First-principles data

Q: What does r2SCAN give for Ag3BO3 (R32, no. 155)?
A: The colour CIELAB (L*) is 50, the colour CIELAB (a*) is 4, the colour CIELAB (b*) is 3 and the colour CIELAB (C*) is 5.

Q: What does r2SCAN give for Ti2Mo6Al (C2/m)?
A: The colour CIELAB (L*) is 82, the colour CIELAB (a*) is 0.00, the colour CIELAB (b*) is 2 and the colour CIELAB (C*) is 2.

Q: What does r2SCAN give for CaIrGa (Pnma)?
A: The colour CIELAB (L*) is 81, the colour CIELAB (a*) is -3, the colour CIELAB (b*) is 4 and the colour CIELAB (C*) is 5.

Task: estimate the r2SCAN+rVV10 result for the gold tin antimonide Au3SnSb (P21/m, no. 11).
Answer: colour CIELAB (L*) 78, colour CIELAB (a*) 2, colour CIELAB (b*) -2 and colour CIELAB (C*) 3

Q: What does r2SCAN give for the yttrium ruthenium silicide YRu2Si2 (I4/mmm, no. 139)?
A: The colour CIELAB (L*) is 74, the colour CIELAB (a*) is -3, the colour CIELAB (b*) is 9 and the colour CIELAB (C*) is 9.

Q: What does r2SCAN give for the niobium ruthenium silicide Nb2RuSi2 (C2/m, no. 12)?
A: The colour CIELAB (L*) is 80, the colour CIELAB (a*) is -1, the colour CIELAB (b*) is 2 and the colour CIELAB (C*) is 2.

Q: What does r2SCAN give for intermetallic Pd9Cu2Sn (P4/mmm, no. 123)?
A: The colour CIELAB (L*) is 84, the colour CIELAB (a*) is 1, the colour CIELAB (b*) is 5 and the colour CIELAB (C*) is 5.

Task: estimate the r2SCAN result for intermetallic La2NiPt3Ga4 (P-4m2, no. 115).
Answer: colour CIELAB (L*) 78, colour CIELAB (a*) 1, colour CIELAB (b*) 6 and colour CIELAB (C*) 6